DFT results

- Ba2LaTi3H3O6 (P4/mmm): r2SCAN meta-GGA D_calc 5.75 g cm⁻³, decomposition energy ΔEd (compound minus competing phases) 53 meV atom⁻¹, cohesive energy of the solid 5.54 eV per atom, density of states at the Fermi energy 0.22 per eV per atom
- monoclinic LaMn4C4 (Cm): r2SCAN meta-GGA highest magnetic moment on any atom 2.63 μB, saturation magnetization 0.67 T, Fermi-level spin polarization magnitude 2 %, energy of the lowest non-ferromagnetic order relative to the ferromagnetic state -49.5 meV per magnetic atom
- hexagonal Co2ZnB (P-6m2): r2SCAN meta-GGA D_calc 8.05 g cm⁻³, decomposition energy ΔEd (compound minus competing phases) 152 meV atom⁻¹, cohesive energy of the solid 4.30 eV per atom, density of states at the Fermi energy 0.42 per eV per atom
- monoclinic HfMo2O5 (C2/c): r2SCAN meta-GGA volume per atom 11.3 A^3/atom
- monoclinic WRh3As5 (C2/m): r2SCAN+rVV10 D_calc 9.62 g cm⁻³, decomposition energy ΔEd (compound minus competing phases) 98 meV atom⁻¹, cohesive energy of the solid 4.98 eV per atom, density of states at the Fermi energy 0.25 per eV per atom
- rhombohedral CsMgSc7Cr8F48 (R3m): r2SCAN+U (remark: the magnetic order is undecided) net spin moment 0.00 Bohr magnetons per atom
- orthorhombic BaMgS2 (Pnma): r2SCAN+rVV10 D_calc 3.78 g cm⁻³, decomposition energy ΔEd (compound minus competing phases) 25 meV atom⁻¹, cohesive energy of the solid 4.60 eV per atom
- hexagonal Mn5Ge3(10-10) surface: DFT (PBEsol) surface energy γ 1.92 J m-2
- chalcopyrite CdGeP2: HSE06 hybrid DFT theoretical bandgap energy 1.67 eV [measured: band gap 1.72 eV (chalcopyrite, 300 K, direct, undoped)]
- triclinic Al3C (P1): r2SCAN meta-GGA ΔEf -0.06 eV per atom
- cubic Zn3WO6 (Pa-3): r2SCAN meta-GGA D_calc 6.55 g cm⁻³, decomposition energy ΔEd (compound minus competing phases) 69 meV atom⁻¹, cohesive energy of the solid 4.81 eV per atom
- monoclinic Na2AlBO4 (P2_1/c): r2SCAN meta-GGA theoretical bandgap energy 4.41 eV
- monoclinic Zr3P6O17F8 (P2_1/m): r2SCAN+rVV10 net spin moment 0.00 Bohr magnetons per atom
- orthorhombic CoIBr (I2_12_12_1): r2SCAN+rVV10 shear elastic modulus 8 GPa, Young modulus 21 GPa
- orthorhombic PrCuO3 (Pnma): r2SCAN+U (remark: 4f moments left out) net spin moment 0.00 Bohr magnetons per atom
- triclinic Sr3LaScN4 (P-1): r2SCAN meta-GGA theoretical minimum direct band gap 1.42 eV
- NiAs2S4 (R-3m): r2SCAN+rVV10 D_calc 4.34 g cm⁻³, decomposition energy ΔEd (compound minus competing phases) 97 meV atom⁻¹, cohesive energy of the solid 3.53 eV per atom
- tetragonal W2FeB2 (P4/mbm): r2SCAN meta-GGA volume per atom 10.5 A^3/atom
- Sc2Ni (I4/mmm): r2SCAN meta-GGA ΔEf -0.28 eV per atom
- trigonal MgZr2CN2(01-13) surface (P-3m1): r2SCAN meta-GGA vacuum work function 3.12 eV
- cubic MgPo (F-43m): r2SCAN+rVV10 D_calc 5.33 g cm⁻³, decomposition energy ΔEd (compound minus competing phases) -367 meV atom⁻¹, cohesive energy of the solid 2.86 eV per atom [measured: MgPo (NiAs type, P63/mmc): density 6.7 g/cm³ (calculated from lattice parameters)]
- Mn4HTe2Br3 (P3m1): r2SCAN+rVV10 D_calc 4.77 g cm⁻³, decomposition energy ΔEd (compound minus competing phases) 148 meV atom⁻¹, cohesive energy of the solid 3.20 eV per atom
- orthorhombic Si2CO6 (Cmcm): r2SCAN+rVV10 ΔEf -2.47 eV per atom
- LaFe3O6 (Iba2): r2SCAN meta-GGA magnetisation μ₀M with spins free to rotate 0.05 T, energy of the FM state above the lowest magnetic order (collinear or noncollinear) 274 meV per magnetic atom
- trigonal Y2ZnNiSe5 (P-3m1): r2SCAN+rVV10 ΔEf -1.35 eV per atom
- tetragonal ZrMoO4 (I4_1/amd): r2SCAN+U bulk elastic modulus 271 GPa
- monoclinic Co4RhPt (C2): r2SCAN meta-GGA theoretical bandgap energy 0.00 eV
- triclinic SrAl3B (P-1): r2SCAN meta-GGA theoretical bandgap energy 0.00 eV
- orthorhombic Sc3O4 (Pnma): r2SCAN meta-GGA volume per atom 11.1 A^3/atom
- monoclinic YGa3O6 (P2/c): r2SCAN meta-GGA net spin moment 0.00 Bohr magnetons per atom
- tetragonal MnRuO4 (I4_1md): r2SCAN+U decomposition energy ΔEd (compound minus competing phases) 7 meV atom⁻¹
- cubic Fe7Sn (Im-3m): r2SCAN meta-GGA highest magnetic moment on any atom 2.85 μB, saturation magnetization 2.08 T, Fermi-level spin polarization magnitude 21 %, energy of the lowest non-ferromagnetic order relative to the ferromagnetic state 156 meV per magnetic atom